crystal	system	functional	shortest intracluster Nb–Nb distance [angstrom]	nearest-neighbour distance to surface Se [angstrom]	Σq_Bader over the cluster atoms [e]	Hirshfeld net spin population N↑ − N↓ of the cluster [μB]	cluster–substrate binding energy excluding the relaxation of the detached cluster (positive = bound) [eV]
Nb_6 on single-layer WSe2	lowest in energy among the heaped or upright isomers	r²SCAN+rVV10	2.59	2.56	1.70	1.5	5.49